According to r²SCAN+rVV10, a surface Si atom (bonded to 4 Si; 2.7 Å below the surface's top heavy atom; one of 9 alike) of CH$_{3}$-terminated Si(111) (one CH$_{3}$ per surface Si atom) has a Si-Si bond length (min) of 2.35 Å and a maximum Si–Si bond length of 2.36 Å.
According to r²SCAN+rVV10, a surface Si atom (bonded to 2 Si and 5 Ti; 2.2 Å below the surface's top heavy atom; one of 16 alike) of pristine (001) facet of C54-type TiSi$_{2}$ (remark: the thin slab distorts; the surface is metastable, as it has a lower form) has a Si-Si bond length (min) of 2.43 Å, a maximum Si–Si bond length of 2.51 Å, a minimum bond distance r$_{min}$(Si–Ti) of 2.55 Å and a longest Si–Ti bond length of 2.78 Å.